DFT results

## isolated slab with 5 metal-atom layers built from bulk Fm-3m ZrO<sub>2</sub> in the (100) orientation, uncovered surfaces, symmetry kept fixed
r2SCAN+rVV10 results
remark: not checked against measurements; keeps its phase only while its symmetry is held
average bond distance in metal layer 1 counting inward from the surface (mean of top and bottom): 2.087 Å
average bond distance in metal layer 2 counting inward from the surface (mean of top and bottom): 2.180 Å
average bond distance in metal layer 3 counting inward from the surface (mean of top and bottom): 2.204 Å

## free-standing (-111) slab of monoclinic (P21/c) HfO<sub>2</sub> with 5 cation layers, adsorbate density 1 HF/44 Å² on each face
r2SCAN+rVV10 results
remark: not checked against measurements; sensitive to the arrangement of H
⟨d<sub>bond</sub>⟩ in cation layer 1 from the higher-E<sub>vac</sub> face: 2.115 Å
⟨d<sub>bond</sub>⟩ in cation layer 2 from the higher-E<sub>vac</sub> face: 2.124 Å
⟨d<sub>bond</sub>⟩ in cation layer 3 from the higher-E<sub>vac</sub> face: 2.123 Å
⟨d<sub>bond</sub>⟩ in cation layer 4 from the higher-E<sub>vac</sub> face: 2.126 Å
⟨d<sub>bond</sub>⟩ in cation layer 5 from the higher-E<sub>vac</sub> face: 2.119 Å

## free-standing (101) slab of tetragonal (P42/nmc) Hf<sub>0.5</sub>Zr<sub>0.5</sub>O<sub>2</sub> with 6 cation layers, Miller indices referred to a 3.6 × 3.6 × 5.2 Å cell, alternating Hf and Zr planes, 2 H<sub>2</sub>O adsorbed per 45 Å² cell on each surface
r2SCAN+rVV10 results
remark: not checked against measurements; sensitive to the arrangement of H
⟨d<sub>bond</sub>⟩ in cation layer 1 from the higher-E<sub>vac</sub> face: 2.116 Å
⟨d<sub>bond</sub>⟩ in cation layer 2 from the higher-E<sub>vac</sub> face: 2.134 Å
⟨d<sub>bond</sub>⟩ in cation layer 3 from the higher-E<sub>vac</sub> face: 2.144 Å
⟨d<sub>bond</sub>⟩ in cation layer 4 from the higher-E<sub>vac</sub> face: 2.144 Å
⟨d<sub>bond</sub>⟩ in cation layer 5 from the higher-E<sub>vac</sub> face: 2.139 Å
⟨d<sub>bond</sub>⟩ in cation layer 6 from the higher-E<sub>vac</sub> face: 2.124 Å